Computed values

[r2SCAN] monoclinic (P21/c) HfO2 with Ce on 12.5% of the cation sites, with the dopants filling adjacent cation planes in turn, normal to the polar phase's a axis, stress-free, Hf28Ce4O64 cell (remark: not checked against measurements): average ion-clamped dielectric constant ε_∞ = 4.82